First-principles data

## TiW$_4$ intermetallic (space group No. 12), (100) face, thickness t = 19.2 Å
DFT (PBE) results
workfunction: 4.45 eV

## ordered MgS$_{0.5}$Te$_{0.5}$ (11$\bar{2}$0) surface (space group No. 156), thickness t = 8.6 Å
PET-MAD-S 1.6 (machine-learned potential) results
surface energy per unit area: 0.36 J/m^2

## TaSi$_5$C$_6$ (space group No. 156), nitrogen at the carbon position (site 3 of 6), on 1 of 24 sublattice sites
r2SCAN meta-GGA results
substitutional energy: -0.85 eV

## tin(II) fluoride (111) surface (space group No. 225), thickness t = 16.7 Å
SevenNet-l3i5 (machine-learned potential) results
surface energy per unit area: 0.05 J/m^2